Simulation summary

AlN(0001) surface with three F atoms per four surface Al atoms, surface Al atom (bonded to 3 N; 1.9 Å below the adsorbate-free surface's top heavy atom) beside intact adsorbed InMe3, at a coverage of 1.00/nm²
functional: r²SCAN ΔSCF on r²SCAN+rVV10 geometries
remark: its lab check passed, but had no case like this; the slab has an unscreened polarization field; partly dissociated, with a bond stretched by over 18%; the slab's own field lowers the top's lines by roughly 0.55 eV against the substrate's; at best metastable, as a reacted form is lower; a bond of the surface opens
binding energy offset of the aluminum 2p3/2 photoemission peak from the substrate's own peak: 0.59 eV
initial-state contribution to the substrate-referenced aluminum 2p3/2 binding-energy shift: 0.56 eV

clean W(110), Al atom (bonded to 3 C, and to 3 W of the surface) of intact adsorbed AlEt3, at a coverage of 0.88/nm²
functional: r²SCAN ΔSCF on r²SCAN+rVV10 geometries
remark: not checked against measurements; at best metastable, as a reacted form is lower
core-level Al 2p3/2 binding-energy shift (relative to Al bonded to 3 C in gaseous AlEt3, after adding the adsorbate-free surface's work function): -1.62 eV
initial-state part of the Al 2p3/2 shift (relative to Al bonded to 3 C in gaseous AlEt3, after adding the adsorbate-free surface's work function): 1.19 eV
final-state (screening) part of the Al 2p3/2 shift (relative to Al bonded to 3 C in gaseous AlEt3, after adding the adsorbate-free surface's work function): -2.81 eV